Computed values

| Formula | Symmetry | Functional | Remark | Relative energy vs. the P63mc polymorph [meV atom⁻¹] |
|---|---|---|---|---|
| hexagonal SiC | P6_3/mmc, #194 | PW91 | doubtful: it includes the strain energy of another functional's geometry | 813.6 |